{"compound": "Nb₂MoZn", "space_group": "P4/mmm, tetragonal", "method": "rSCAN", "remark": "doubtful", "average v_F [10⁵ m/s]": 4.104}
{"compound": "AgGa2Ge", "space_group": "P4/mmm", "method": "DFT (LDA)", "remark": "doubtful", "average v_F [10⁵ m/s]": 11.24}
{"compound": "dhcp Pd", "space_group": "P6₃/mmc, hexagonal", "method": "MS2", "average v_F [10⁵ m/s]": 2.484}
{"compound": "PdCuSi₂", "space_group": "P4/mmm, tetragonal", "method": "DFT-r2SCAN", "remark": "doubtful", "average v_F [10⁵ m/s]": 8.094}
{"compound": "PtGe₂", "space_group": "Fm-3m, cubic", "system": "at the lattice parameters of PtSn₂", "method": "DFT-HSE06", "remark": "doubtful", "average v_F [10⁵ m/s]": 8.861}
{"compound": "ScNb₂Si", "space_group": "P4/mmm, tetragonal", "system": "at the lattice parameters of ScNb₂Al", "method": "LDA (VWN)", "remark": "doubtful", "average v_F [10⁵ m/s]": 2.828}
{"compound": "LaInGaSn", "space_group": "Pmmm, orthorhombic", "method": "DFT-HSE06", "remark": "doubtful", "average v_F [10⁵ m/s]": 6.356}
{"compound": "AgCuSn", "space_group": "I4mm, tetragonal", "method": "DFT-HSE06", "remark": "doubtful", "average v_F [10⁵ m/s]": 11.89}
{"compound": "Cd2AgZn", "space_group": "P4mm", "system": "on the lattice of Au2AgZn", "method": "DFT-r2SCAN", "remark": "doubtful", "average v_F [10⁵ m/s]": 12.69}
{"compound": "TiCuZnCd", "space_group": "Pmmm, orthorhombic", "method": "MS-B86bl", "remark": "doubtful", "average v_F [10⁵ m/s]": 3.440}
{"compound": "Al3Zr", "space_group": "P4/mmm", "method": "SCAN+rVV10", "remark": "doubtful", "average v_F [10⁵ m/s]": 4.525}
{"compound": "AuInAg2", "space_group": "P4mm", "method": "DFT (LDA)", "remark": "doubtful", "average v_F [10⁵ m/s]": 10.43}
{"compound": "Ca₂CuIn", "space_group": "P4/mmm, tetragonal", "method": "DFT (LDA)", "remark": "doubtful", "average v_F [10⁵ m/s]": 4.573}
{"compound": "omega-Ti", "system": "+1.2% [1-100] uniaxial strain", "method": "rSCAN", "average v_F [10⁵ m/s]": 2.169}
{"compound": "Hf₂ZnN", "space_group": "R-3m, rhombohedral", "system": "-1.2% isotropic strain within the (0001) plane", "method": "DFT-r2SCAN", "remark": "doubtful", "average v_F [10⁵ m/s]": 4.937}
{"compound": "LaInSiSn", "space_group": "Pmmm, orthorhombic", "system": "at the lattice parameters of LaInGaSn", "method": "DFT-HSE06", "remark": "doubtful", "average v_F [10⁵ m/s]": 7.667}
{"compound": "BaCaPdGa", "space_group": "R3m, rhombohedral", "method": "DFT-PBEsol", "remark": "doubtful", "average v_F [10⁵ m/s]": 3.012}
{"compound": "Mg₂PdNi", "space_group": "P4/mmm, tetragonal", "method": "DFT-HSE06", "remark": "doubtful", "average v_F [10⁵ m/s]": 7.738}
{"compound": "BaCaPtGa", "space_group": "R3m", "method": "DFT-PBEsol", "remark": "doubtful", "average v_F [10⁵ m/s]": 3.204}
{"compound": "Zr3Te", "space_group": "Pm-3m", "method": "r²SCAN+SOC", "remark": "doubtful", "average v_F [10⁵ m/s]": 3.563}
{"compound": "Zr₃Zn", "space_group": "Pm-3m, cubic", "method": "DFT-HSE06", "remark": "doubtful", "average v_F [10⁵ m/s]": 2.993}
{"compound": "CV₂", "space_group": "P-3m1, trigonal", "system": "+3% [0001] uniaxial strain", "method": "HSE12", "remark": "doubtful", "average v_F [10⁵ m/s]": 2.754}
{"compound": "MoNi2Cu", "space_group": "P4/mmm", "system": "on the lattice of MoPt2Cu", "method": "WC", "remark": "doubtful", "average v_F [10⁵ m/s]": 3.276}
{"compound": "Sn2CuIn", "space_group": "P4/mmm", "method": "r²SCAN+rVV10", "remark": "doubtful", "average v_F [10⁵ m/s]": 10.71}
{"compound": "AgAl", "space_group": "I41/amd", "system": "on the lattice of AgIn", "method": "r²SCAN-L", "remark": "doubtful", "average v_F [10⁵ m/s]": 9.732}
{"compound": "TaPt", "space_group": "Pmma, orthorhombic", "method": "DFT-HSE06", "average v_F [10⁵ m/s]": 4.712, "VRH shear modulus G [GPa]": 91.53, "isotropic Young's modulus in the Voigt–Reuss–Hill (VRH) scheme [GPa]": 246.6, "Poisson's ratio (Hill)": 0.347, "speed of sound (longitudinal, polycrystalline) [km s⁻¹]": 4.487, "speed of sound (shear waves, polycrystal) [km s⁻¹]": 2.172}
{"compound": "ordered HfSi₀.₅Ge₀.₅", "space_group": "Amm2, orthorhombic", "method": "MN12-L", "remark": "doubtful", "average v_F [10⁵ m/s]": 4.386}
{"compound": "TiZr3", "space_group": "Pmm2", "method": "SOGGA", "remark": "doubtful", "average v_F [10⁵ m/s]": 2.508}
{"compound": "Ti₂Rh", "space_group": "I4/mmm, tetragonal", "method": "DFT-PBEsol", "average v_F [10⁵ m/s]": 4.055}
{"compound": "MgTa₂Zr", "space_group": "P4mm, tetragonal", "method": "DFT (LDA)", "remark": "doubtful", "average v_F [10⁵ m/s]": 2.609}
{"compound": "MgPtPd₂", "space_group": "P4/mmm, tetragonal", "method": "SCAN", "remark": "doubtful", "average v_F [10⁵ m/s]": 3.675}
{"compound": "SrMgAu₂", "space_group": "P4/mmm, tetragonal", "method": "DFT-r2SCAN", "remark": "doubtful", "average v_F [10⁵ m/s]": 7.159}